First-principles data

## Si, B–Mn defect pair (B$_\text{Si}$–Mn$_\text{i}$), charge +1, spin 5/2, about C3v symmetry, nucleus: Mn with 1 B at 2.21 Å and 9 Si at 2.48 to 2.82 Å, part of the defect and with the most spin
HSE06 hybrid DFT results
remark: not checked against measurements
nuclear quadrupole coupling constant of ⁵⁵Mn: -21.4 MHz
EFG asymmetry parameter η: 0.00

## 4H-SiC, Mn atom occupying a Si lattice site (MnSi), 4H polytype, charge -2, spin 5/2, on the hexagonal site of Si, about C3v symmetry, nucleus: Mn with 4 C at 2.06 to 2.07 Å, part of the defect and with the most spin
PBEsol on HSE06 geometries results
remark: not checked against measurements
nuclear quadrupole coupling constant of ⁵⁵Mn: 2.96 MHz